Computed values

## polycrystal of Al + 0.15% Ca with 120 nm grains separated by Σ5(310) boundaries
DFT-PBE results
segregation energy ΔE_seg: -1.51 eV